{"formula": "SrLaAu2Sn2", "sg": "C2/m, monoclinic", "xc": "r2SCAN", "remark": "doubtful: it relaxed to a cell whose proportions differ from the given one's by over 8%", "DOS near EF (about ±0.4 eV) [states/eV per atom]": 0.595, "highest phonon frequency at q = 0 for the cell used in the calculation [cm-1]": 173.5}
{"formula": "TaRh", "sg": "Cmcm, orthorhombic", "xc": "HSE06", "DOS near EF (about ±0.2 eV) [states/eV per atom]": 0.481, "⟨vF⟩ [10⁵ m/s]": 4.233}
{"formula": "Sn2GeSiO8", "sg": "C2/m", "xc": "DD-r2SCANH", "computed Eg (direct) [eV]": 4.753}
{"formula": "ordered YSn0.5Ge0.5", "sg": "Pm, monoclinic", "xc": "r2SCAN", "theoretical density [g/cm^3]": 6.091, "average nearest-neighbor distance [Å]": 2.924, "mean nearest-neighbour (NN) distance of tin for a coordination number of 9 [Å]": 3.079, "mean nearest-neighbour (NN) distance of germanium for a coordination number of 9 [Å]": 3.075}
{"formula": "ordered WS0.75Se1.25", "sg": "P3m1, trigonal", "xc": "r2SCAN+D3(BJ)", "cell parameter a [Å]": 3.247, "unit cell dimension c [Å]": 25.66, "theoretical density [g/cm^3]": 8.694, "average nearest-neighbor distance [Å]": 2.468, "minimum distance from Se to its nearest neighbors [Å]": 2.518, "d_max from Se to its first coordination shell [Å]": 2.525}
{"formula": "Na3AlAsP", "sg": "C2/m, monoclinic", "xc": "PET-OMAD-S+D3(BJ) (machine-learned potential)", "remark": "doubtful: it relaxed to a cell whose proportions differ from the given one's by over 8%", "Voigt–Reuss–Hill shear modulus [GPa]": 16.46, "Young's modulus (Voigt–Reuss–Hill average) [GPa]": 41.27, "highest phonon frequency at q = 0 for the cell used in the calculation [cm-1]": 397.4, "ΔH_mix relative to Na3AlAs2 (Ibam) and Na3AlP2 (Ibam) [meV per atom]": 0.693, "Poisson's ratio from the Hill-averaged bulk and shear moduli": 0.254, "longitudinal wave velocity of the polycrystalline aggregate [km/s]": 4.341}
{"formula": "TeSO6", "sg": "R-3, rhombohedral", "case": "cell parameters taken from TeSeO6", "xc": "HSE06", "computed bandgap energy [eV]": 2.2}
{"formula": "Ta3WMo2", "sg": "P4/mmm", "xc": "r2SCAN", "DOS near EF (about ±0.2 eV) [states/eV per atom]": 0.716}
{"formula": "LaYO4", "sg": "P1, triclinic", "case": "+4.5% (010) biaxial strain", "xc": "r2SCAN", "mean atomic volume [Å3/atom]": 15}
{"formula": "LaOBr", "sg": "P4/nmm, tetragonal", "case": "at 0.5 GPa", "xc": "HSE06", "remark": "without LO-TO splitting", "highest-frequency Γ mode without LO–TO splitting [cm-1]": 468}
{"formula": "YZrTaO6", "sg": "P42nm", "case": "on the lattice of ScZrTaO6", "xc": "r2SCAN", "average nearest-neighbor distance [Å]": 1.993, "mean bond length between the Y site and its 6 nearest neighbours [Å]": 2.189}
{"formula": "Y2Sc2Se3S", "sg": "Pm", "xc": "HSE06", "mean atomic volume [Å3/atom]": 21}